Computed values

formula & space group & system & method & cell volume per atom [Å3/atom] \\
\hline
Ti3Ir2Pt & P4/mmm & +2.4% biaxial strain in the (001) plane & AM05 & 15.0 \\